formula & space group & case & functional & remark & result \\
\hline
(110) ordered chalcopyrite SnZnP$_{2}$ surface & - & - & r2SCAN+rVV10 & - & surface energy 1.0 J/m^2 \\
CsC$_{8}$ & Fddd, No. 70 & - & r2SCAN meta-GGA & - & G 71 GPa; Young's modulus (Y) 173 GPa \\
(111) L12 Ni$_{3}$Ge surface & - & slab: large & RPBE & - & RPBE-calculated hydrogen adsorption energy ΔE_H* -0.78 eV; RPBE-calculated sulfur adsorption energy ΔE_S* -1.52 eV; difference in energy of adsorption (H minus S) at the GGA-RPBE level 0.73 eV \\
WGaScO$_{6}$ & C2/c, No. 15 & - & r2SCAN meta-GGA & - & ΔH$_{f}$ -2.6 eV atom⁻¹ \\
Ba$_{2}$P$_{2}$S$_{6}$ & P2$_{1}$/c, No. 14 & - & r2SCAN+rVV10 & - & B$_{0}$ 29 GPa \\
AlGa$_{2}$Pt$_{2}$ & P3m1, No. 156 & - & r2SCAN+rVV10 & - & ΔH$_{f}$ -0.8 eV atom⁻¹ \\
thortveitite-type Ca$_{2}$As$_{2}$O$_{7}$ & C2/m, No. 12 & - & r2SCAN meta-GGA & - & average volume per atom 14 Å3/atom \\
V$_{2}$HfO$_{7}$ & C2/c, No. 15 & He interstitial defect (He$_\text{i}$) & r2SCAN meta-GGA & - & difference in total cell magnetic moment (with minus without one interstitial He atom) 0.00 Bohr magnetons \\
ordered GeTe$_{0.25}$Se$_{0.75}$ & R$\bar{3}$m, No. 166 & - & r2SCAN+rVV10 & - & ΔH$_{f}$ -0.2 eV atom⁻¹ \\
AgLa$_{6}$Sb$_{5}$ & C2/m, No. 12 & ion: La, by: vacancy, directions: 1 & a learned potential (on structures that it relaxed and DFT didn't) & - & activation energy for lanthanum migration by the vacancy mechanism along the most favourable path, from a machine-learned interatomic potential 2.26 eV \\
perovskite VLaO$_{3}$ & Pnma, No. 62 & neutral O vacancy (Vac$_\text{O}$) & r2SCAN meta-GGA & - & vacancy-induced change in total magnetic moment 0.00 Bohr magnetons \\
SbSeS$_{5}$ & P1, No. 1 & - & r2SCAN+rVV10 & - & B$_{0}$ 9 GPa \\
YHf3TiRu5 & R3m & - & r2SCAN meta-GGA & - & density 11.58 g/cc; energy above the convex hull of competing phases 51 meV per atom; cohesive energy 6.65 eV atom⁻¹; Fermi-level density of states 0.25 per eV per atom \\
Ir$_{2}$CdSe$_{4}$ & Fd$\bar{3}$m, No. 227 & - & r2SCAN meta-GGA & - & B$_{0}$ 100 GPa \\
Sc$_{2}$GeO$_{5}$ & Cmcm, No. 63 & - & r2SCAN meta-GGA & without LO-TO splitting & ω$_{max}$(Γ) 783 1/cm \\
Tl2WO6 & P2/c & - & r2SCAN meta-GGA & no self-trapped carrier was found & energy gain on self-trapping of an excess electron 0.00 eV \\
Ca2Al2O5 & Pbam & - & r2SCAN meta-GGA & - & G 71 GPa; Young's modulus (Y) 184 GPa \\
B20 MnSi & - & elements: metals & r2SCAN meta-GGA & - & formation energy E$_{f}$ of the most favorable swap defect between two different elements 2.87 eV \\
AlPS$_{4}$ & P$\bar{4}$2c, No. 112 & - & r2SCAN+rVV10 & - & density 2.14 g/cc; energy above the convex hull of competing phases -17 meV per atom; cohesive energy 3.95 eV atom⁻¹ \\
(10$\bar{1}$16) Bi$_{4}$CuNiMg$_{2}$Dy$_{2}$ surface & R3m, No. 160 & - & RPBE & relaxed again to a volume 13% larger than its try's & RPBE-calculated hydrogen adsorption energy ΔE_H* -0.32 eV \\
InScCu$_{2}$Ba$_{3}$O$_{5}$Te$_{2}$ & C2/m, No. 12 & - & the study of doping limits (r2SCAN, against HSE06's band edges) & - & p-type Fermi level limit above E$_{v}$ -0.82 eV; E$_{C}$ − E$_{F}$ at the n-type doping limit 1.21 eV \\
TiZrBa$_{2}$S$_{6}$ & P2$_{1}$/c, No. 14 & - & r2SCAN meta-GGA & - & ion-clamped dielectric constant (r²SCAN) 7.68 \\
BaCuGe & Pnma & - & r2SCAN meta-GGA & - & ΔH$_{f}$ -0.4 eV atom⁻¹ \\
Mg2HgSn3I12 & P-1 & - & HSE06 hybrid DFT & - & magnetic moment per atom 0.0 Bohr magnetons per atom \\